Calculated properties

Compound, Space group, Theory, Calculated energy gap [eV]
CaPu2Rb3S6, "C2/m, #12", r2SCAN+rVV10, 0.00
Ba9Br14S2, "P-3, #147", r2SCAN+rVV10, 3.92
Bi3MnO7, Pm, HSE06, 1.23
Rb2Se4SrZr, "P2/m, #10", r2SCAN+rVV10, 1.11